First-principles data

Compound & Case & Functional & Remark & Result \\
\hline
(101) surface of α-cristobalite SiO₂ with 4.9 single Si-OH groups per nm² & reaction aniline → NHPh* + H* (by N-H scission, opening one of the surface's Si-O bonds), supercell area 1.63 nm², p_gas = 10 Pa & transition-state theory on rev-vdW-DF2//r²SCAN+rVV10 & this method missed its lab check on sticking probabilities; the product can fall back, so it assumes a further step that takes 1 s; with estimated vibrations & log10 of the site-normalized net reaction rate in s⁻¹ at 150 °C, with competing channels neglected -23.5; log10 of the site-normalized net reaction rate in s⁻¹ at 250 °C, with competing channels neglected -21.8; log10 of the site-normalized net reaction rate in s⁻¹ at 350 °C, with competing channels neglected -20.6; log10 of the site-normalized net reaction rate in s⁻¹ at 450 °C, with competing channels neglected -19.8 \\
a-Si₃N₄ with 4.3 NH₂/nm² and 4.3 NH/nm² & reaction N-H* + HfCl4 → N-HfCl3* + HCl at a full inhibitor layer of pivalic acid (bound by tBuCOOH + NH2* → C5H9O2* + NH3; 3.4 per nm²), less one molecule per cell,, supercell area 1.16 nm², p_gas = 10 Pa & transition-state theory on HSE06-D3(BJ)//r²SCAN+rVV10 & not checked against measurements; from a constrained structure, not a true saddle; its edge-sharing tetrahedra may be unusually reactive; one patch of a glass that a learned potential made; the slab has a lower form; the true top may be higher; with estimated vibrations & log10 of the site-normalized net reaction rate in s⁻¹ at 150 °C, with competing channels neglected -8.0; log10 of the site-normalized net reaction rate in s⁻¹ at 250 °C, with competing channels neglected -4.6; log10 of the site-normalized net reaction rate in s⁻¹ at 350 °C, with competing channels neglected -4.0 \\
pristine Ru(0001) & reaction Hf(NMe2)4 → Hf(NMe2)3* + NMe2* (Hf(NMe2)4 = tetrakis(dimethylamido)hafnium) at a full inhibitor layer of iodoethane (bound by EtI → C2H4* + I* + ½ H2; 2.5 per nm²), supercell area 1.57 nm², p_gas = 10 Pa & transition-state theory on r²SCAN+rVV10 & not checked against measurements; from a constrained structure, not a true saddle; the inhibitors move aside, over an unknown barrier; the product can fall back, so it assumes a further step that takes 1 s; with estimated vibrations & log10 of the site-normalized net reaction rate in s⁻¹ at 150 °C, with competing channels neglected -19.2; log10 of the site-normalized net reaction rate in s⁻¹ at 250 °C, with competing channels neglected -19.3; log10 of the site-normalized net reaction rate in s⁻¹ at 350 °C, with competing channels neglected -19.4 \\
pristine W(110) & reaction WCl5 → WCl4* + Cl* at a full inhibitor layer of (dimethylamino)trimethylsilane (bound by SiMe3(NMe2) → SiC5H14N* + ½ H2; 2.0 per nm²), less one molecule per cell,, supercell area 1.48 nm², p_gas = 10 Pa & transition-state theory on rev-vdW-DF2//r²SCAN+rVV10 & not checked against measurements; from a constrained structure, not a true saddle; other bonds change too; the product can fall back, so it assumes a further step that takes 1 s; with estimated vibrations & log10 of the site-normalized net reaction rate in s⁻¹ at 250 °C, with competing channels neglected 4.0; log10 of the site-normalized net reaction rate in s⁻¹ at 400 °C, with competing channels neglected 3.5; log10 of the site-normalized net reaction rate in s⁻¹ at 550 °C, with competing channels neglected 3.0 \\
amorphous Al₂O₃ film surface with an areal OH density of 7.2/nm² & reaction MeSO3H → O3SMe* + H* (by O-H scission; MeSO3H = methanesulfonic acid), supercell area 1.11 nm², p_gas = 10 Pa & transition-state theory on ωB97M-V//r²SCAN+rVV10 & r2SCAN+rVV10 missed its lab check on sticking probabilities; no saddle was found; one patch of a glass that a learned potential made; the product can fall back, so it assumes a further step that takes 1 s; the slab has a lower form & log10 of the site-normalized net reaction rate in s⁻¹ at 150 °C, with competing channels neglected 4.2; log10 of the site-normalized net reaction rate in s⁻¹ at 250 °C, with competing channels neglected 0.9; log10 of the site-normalized net reaction rate in s⁻¹ at 350 °C, with competing channels neglected -1.6; log10 of the site-normalized net reaction rate in s⁻¹ at 450 °C, with competing channels neglected -3.4 \\